We ran r2SCAN+rVV10 on the reaction Hf(hfac)* + 3 F* → Hf vacancy + HfF3(hfac)(g) at a top Hf atom (originally bonded to 6 F) on (100)-oriented HfF4 surface (1.52 nm² cell) (remark: not checked against measurements) and found that its energy required for desorption of the etch product is 4.33 eV. We ran r2SCAN+rVV10 on the reaction Ni(SCH3)2* → Ni vacancy + Ni(SCH3)2(g) at a top Ni atom (originally bonded to 5 Cl) on (10-14)-oriented NiCl2 surface (1.44 nm² cell) (remark: not checked against measurements; another spin state is close in energy) and found that its energy required for desorption of the etch product is 4.04 eV. We ran RPBE//r2SCAN+rVV10 on the reaction Hf(CO)2* + 4 F* → Hf vacancy + HfF4(CO)2(g) at a top Hf atom (originally bonded to 5 F and 1 O) on amorphous HfO2 with 6.7 F/nm² (1.19 nm² cell) (remark: not checked against measurements; a state may be metastable; one patch of a glass that a learned potential made; the surface is metastable, as it has a lower form) and found that its energy required for desorption of the etch product is 0.45 eV. We ran RPBE//r2SCAN+rVV10 on the reaction ZrCl2* + 2 F* → Zr vacancy + ZrF2Cl2(g) at a top Zr atom (originally bonded to 6 F) on β-phase ZrF4(-111) (1.80 nm² cell) (remark: not checked against measurements) and found that its energy required for desorption of the etch product is -0.09 eV. When the reaction Cu(acac)* → Cu(acac)(g) at the added Cu atom (originally bonded to 3 Cu) on adatom on Cu(111) (1.37 nm² cell) is calculated with rev-vdW-DF2//r2SCAN+rVV10 (remark: not checked against measurements), the energy required for desorption of the etch product is 2.21 eV. We ran r2SCAN+rVV10 on the reaction Ni(PF3)2* → Ni(PF3)2(g) at the added Ni atom (originally bonded to 3 Ni) on adatom on Ni(111) (1.30 nm² cell) (remark: not checked against measurements; a state may be metastable) and found that its energy required for desorption of the etch product is 3.31 eV. When the reaction Ga(CH3)3* → Ga(CH3)3(g) at the added Ga atom (originally bonded to 6 F) on GaF3 (01-12) with one GaF3 unit added (2.01 nm² cell) is calculated with rev-vdW-DF2//r2SCAN+rVV10 (remark: not checked against measurements; a state may be metastable), the energy required for desorption of the etch product is 1.86 eV. We ran HSE06-D3(BJ)//r2SCAN+rVV10 on the reaction Hf(C2H5)3* + F* → Hf vacancy + HfF(C2H5)3(g) at a top Hf atom (originally bonded to already come out onto the surface, 6.3 Å from its site, and has 6 F) on fluorinated m-HfO2(-111) with 18.3 F/nm² (in a rebuilt form of the surface, 1.31 nm² cell) (remark: not checked against measurements; the surface has many rebuilt forms, and lower ones may exist; the surface is metastable, as it has a lower form) and found that its energy required for desorption of the etch product is 2.72 eV.